polar orthorhombic (Pca21) Hf0.5Zr0.5O2 with Al on 6.25% of the cation sites, Gd on 6.25% of the cation sites and compensating vacancies on 3.12% of the O sites, stress-free, one quasi-random Hf14Zr14Al2Gd2O62 cell, uniform polarization reversal through the tetragonal structure by HSE06 on r²SCAN+rVV10 geometries (remark: not checked against measurements; the tetragonal structure is distorted; the reversed state isn't stable) → ΔE‡ to reach the t phase 5.9 meV per formula unit